{"formula": "orthorhombic WMoRuNi", "sg": "Pmm2", "case": "+1.6% [010] uniaxial strain", "xc": "r2SCAN meta-GGA", "longest W bond length in the first coordination shell [Å]": 2.752, "avg. transverse strain εT [%]": -0.483}
{"formula": "monoclinic Ca3WO6", "sg": "P21/c", "case": "under biaxial strain of +1% in the (100) plane", "xc": "HSE06 hybrid DFT", "longest W bond length in the first coordination shell [Å]": 1.934, "lattice strain Δd/d0 of the (100) planes [%]": -0.712}
{"formula": "monoclinic ordered WTe1.75S0.25", "sg": "Pm", "case": "under biaxial strain of +0.75% in the (001) plane", "xc": "r2SCAN+D3(BJ)", "longest W bond length in the first coordination shell [Å]": 2.931, "lattice strain Δd/d0 of the (001) planes [%]": -0.760}
{"formula": "W5Te8", "sg": "C2/m", "case": "+0.75% uniaxial strain along [001]", "xc": "r2SCAN meta-GGA", "longest W bond length in the first coordination shell [Å]": 3.028, "avg. transverse strain εT [%]": -0.163}
{"formula": "orthorhombic ordered Mo0.75W0.25Te2", "sg": "Imm2", "case": "-2.4% [100] uniaxial strain", "xc": "r2SCAN+rVV10", "longest W bond length in the first coordination shell [Å]": 2.730, "avg. transverse strain εT [%]": 0.488}
{"formula": "orthorhombic ordered W0.75Mo0.25S2", "sg": "Imm2", "case": "under biaxial strain of -1% in the (010) plane", "xc": "r2SCAN+D3(BJ)", "longest W bond length in the first coordination shell [Å]": 2.399, "lattice strain Δd/d0 of the (010) planes [%]": 0.375}
{"formula": "Zr2Mo3WO16", "sg": "P1", "case": "+1% biaxial strain in the (001) plane", "xc": "r2SCAN meta-GGA", "longest W bond length in the first coordination shell [Å]": 2.059, "lattice strain Δd/d0 of the (001) planes [%]": -0.704}
{"formula": "triclinic W6Mo3Cr3C7N5", "sg": "P1", "case": "under biaxial strain of +0.5% in the (001) plane", "xc": "r2SCAN meta-GGA", "longest W bond length in the first coordination shell [Å]": 2.257, "lattice strain Δd/d0 of the (001) planes [%]": -0.229}